- wurtzite AlN with Mg on 8.33% of the cation sites and Zr on 8.33% of the cation sites, (0001) film at +3% biaxial strain, one quasi-random Al40Mg4Zr4N48 cell: DFT-PBEsol (remark: the same calculation in r2SCAN+rVV10 missed its lab check) electromechanical coupling coefficient k_t² 28.1 %
- wurtzite Al0.83Sc0.17N with In on 4.17% of the cation sites, stress-free, one quasi-random Al38Sc8In2N48 cell: DFT-HSE06 (remark: the same calculation in r2SCAN+rVV10 missed its lab check) electromechanical coupling coefficient k_t² 11.2 %
- wurtzite-structure Al0.75Sc0.25N with 2.08% of its cation sites occupied by Gd, unstressed, disorder represented by a single Al35Sc12GdN48 quasirandom cell: DFT (LDA) (remark: the same calculation in r2SCAN+rVV10 missed its lab check) electromechanical coupling coefficient k_t² 18.7 %
- wurtzite GaN alloyed with Zn at 4.17% of the metal sites and O at 4.17% of the non-metal sites, unstressed, disorder represented by a single Ga46Zn2N46O2 quasirandom cell: r2SCAN+rVV10 (remark: not checked against measurements) electromechanical coupling coefficient k_t² 1.7 %
- wurtzite Al0.75Sc0.25N with O on 6.25% of the anion sites and compensating vacancies on 2.08% of the cation sites, (0001) film at +1% biaxial strain, one quasi-random Al35Sc12N45O3 cell: DFT-r2SCAN (remark: the same calculation in r2SCAN+rVV10 missed its lab check) electromechanical coupling coefficient k_t² 16.9 %
- GaN (wurtzite), Sr content 25% and Zr content 25% of cation sites, unstressed, disorder represented by a single Ga24Sr12Zr12N48 quasirandom cell: r2SCAN+rVV10 (remark: not checked against measurements) electromechanical coupling coefficient k_t² 10.0 %
- wurtzite-structure GaN with 8.33% of its cation sites occupied by Sc, (0001) growth plane, -2% biaxial strain, disorder represented by a single quasi-random Ga44Sc4N48 supercell: DFT (LDA) (remark: not checked against measurements) electromechanical coupling coefficient k_t² 1.2 %
- wurtzite-structure Al0.67Sc0.33N with 2.08% of its cation sites occupied by Lu, unstressed, disorder represented by a single Al31Sc16LuN48 quasirandom cell: DFT-PBEsol (remark: the same calculation in r2SCAN+rVV10 missed its lab check) electromechanical coupling coefficient k_t² 25.1 %
- wurtzite-structure AlN with 8.33% of its cation sites occupied by Gd, (0001) growth plane, +2% biaxial strain, disorder represented by a single quasi-random Al44Gd4N48 supercell: DFT-r2SCAN (remark: the same calculation in r2SCAN+rVV10 missed its lab check) electromechanical coupling coefficient k_t² 12.2 %
- AlN (wurtzite), Be content 8.33% and Hf content 8.33% of cation sites, unstressed, disorder represented by a single Al40Be4Hf4N48 quasirandom cell: DFT-HSE06 (remark: the same calculation in r2SCAN+rVV10 missed its lab check) electromechanical coupling coefficient k_t² 6.5 %
- wurtzite-structure Al0.75Sc0.25N with 8.33% of its cation sites occupied by Y, (0001) growth plane, -2% biaxial strain, disorder represented by a single quasi-random Al32Sc12Y4N48 supercell: DFT-PBEsol (remark: the same calculation in r2SCAN+rVV10 missed its lab check) electromechanical coupling coefficient k_t² 12.3 %
- wurtzite-structure AlN with 41.7% of its cation sites occupied by Gd, unstressed, disorder represented by a single Al28Gd20N48 quasirandom cell: DFT-PBEsol (remark: the same calculation in r2SCAN+rVV10 missed its lab check) electromechanical coupling coefficient k_t² 13.2 %
- wurtzite-structure Zn0.67Mg0.33O with 4.17% of its cation sites occupied by Ca, unstressed, disorder represented by a single Zn30Mg16Ca2O48 quasirandom cell: DFT-PBEsol (remark: not checked against measurements) electromechanical coupling coefficient k_t² 13.4 %
- AlN (wurtzite), Mg content 16.7% and Ta content 8.33% of cation sites, (0001) growth plane, -3% biaxial strain, disorder represented by a single quasi-random Al36Mg8Ta4N48 supercell: r2SCAN+rVV10 (remark: this method missed its lab check) electromechanical coupling coefficient k_t² 4.0 %
- wurtzite Al0.67Sc0.33N alloyed with Si at 8.33% of the metal sites and C at 8.33% of the non-metal sites, unstressed, disorder represented by a single Al28Sc16Si4C4N44 quasirandom cell: r2SCAN+rVV10 (remark: this method missed its lab check) electromechanical coupling coefficient k_t² 22.0 %
- wurtzite-structure AlN with 16.7% of its cation sites occupied by La, (0001) growth plane, -2% biaxial strain, disorder represented by a single quasi-random Al40La8N48 supercell: DFT (LDA) (remark: the same calculation in r2SCAN+rVV10 missed its lab check) electromechanical coupling coefficient k_t² 2.9 %